DFT results

Within ωB97X-D3(BJ), the transition state of the gas-phase protolysis TaH2Cp2I + HI → TaHCp2I2 + H2 (singlet path) is found to have a forming-bond distance r(H–H) of 0.78 Å and a Mayer bond index of the incipient H–H bond of 0.84.
the gas-phase formation of IrH4F2 and HF from IrH3F3 and H2 by protonolysis was studied in ωB97X-D3(BJ), where its second-reactant H-H bond length for the bond that reacts equals 0.76 Å and its MBO(H–H) for the reacting bond in the second reactant equals 1.00.